[DD-r²SCAN] c-silicon, thallium substitutional (TlSi), μ_tot(q = 0) = 1 μB, μ_tot(q = -1) = 0 μB (remark: such values missed their lab check): classical (Franck-Condon) emission energy for radiative electron capture at charge 0 = 0.82 eV, E_opt (vertical), hole photoionization to the valence band from charge 0 = 0.33 eV
[DD-r²SCAN] monoclinic hafnium oxide (space group P21/c), iridium at the hafnium position (IrHf), spin-polarized, total moment 1 μB at charge state -4 and 0 μB at charge state -5, not the lowest-energy structure but a metastable one at charge state -5 (remark: one charge is never the lowest (negative U); an unsure charge correction; the host also self-traps holes; such values missed their lab check): Eem for hole capture at q = -5 (vertical, if radiative) = 4.43 eV
[r²SCAN] β-silicon nitride, arsenic at the nitrogen position (AsN), N site with Si coordination number 3 and average bond distance 1.73 Å, supercell moment 0 μB for charge +2, 1 μB for charge +1 (remark: one charge is never the lowest (negative U); such energies were too low in their lab check): classical (Franck-Condon) emission energy for radiative electron capture at charge +2 = 2.24 eV, E_opt (vertical), hole photoionization to the valence band from charge +2 = 2.75 eV
[DD-r²SCAN] zinc-blende Si0.5Ge0.5, vacancy–boron defect pair (VSi–BGe), ordered alloy, total magnetic moment 2 μB for q = -1 and 1 μB for q = -2 (remark: the spin is unsure; the pair isn't bound at some charges; such values missed their lab check): classical (Franck-Condon) emission energy for radiative electron capture at charge -1 = 0.14 eV, vertical optical ionization energy, electron to the conduction band, initial charge state -2 = 0.39 eV, Eem for hole capture at q = -2 (vertical, if radiative) = 0.70 eV, E_opt (vertical), hole photoionization to the valence band from charge -1 = 0.96 eV
[HSE] m-zirconia, missing oxygen atom (VO), oxygen site having 3 zirconium neighbours, mean distance 2.09 Å, excess of spin-up over spin-down worth 1 μB at charge +1 and 0 μB at charge 0, charge 0 relaxed to a metastable form (remark: such energies were too low in their lab check): classical (Franck-Condon) emission energy for radiative electron capture at charge +1 = 0.28 eV, vertical optical ionization energy, electron to the conduction band, initial charge state 0 = 2.08 eV
[DD-r²SCAN] diamond-cubic Ge (space group Fd-3m), N on Ge's site next to a vacancy of Ge, net spin 1 μB at charge 0 and 0 μB at charge -1 (remark: the spin is unsure; a lower electronic state was found; depends on the cell's size; such values missed their lab check): classical (Franck-Condon) emission energy for radiative electron capture at charge 0 = 0.43 eV, vertical optical ionization energy, electron to the conduction band, initial charge state -1 = 0.63 eV, Eem for hole capture at q = -1 (vertical, if radiative) = 0.07 eV, E_opt (vertical), hole photoionization to the valence band from charge 0 = 0.27 eV
[HSE] α-quartz silica (space group P3221), zinc at the silicon position (ZnSi), μ_tot(q = +2) = 2 μB, μ_tot(q = +1) = 1 μB (remark: it has rearranged away from the named sites; the same atoms are lower as another defect; the spin is unsure; such energies were too low in their lab check): classical (Franck-Condon) emission energy for radiative electron capture at charge +2 = 6.22 eV, E_opt (vertical), hole photoionization to the valence band from charge +2 = 1.60 eV
[HISS] HfZrO4 (space group Pc), vacancy of Zr, net spin 1 μB at charge -3 and 0 μB at charge -4, in a metastable form at charge -4 (remark: one charge is never the lowest (negative U); such values missed their lab check): classical (Franck-Condon) emission energy for radiative electron capture at charge -3 = 2.26 eV, vertical optical ionization energy, electron to the conduction band, initial charge state -4 = 5.76 eV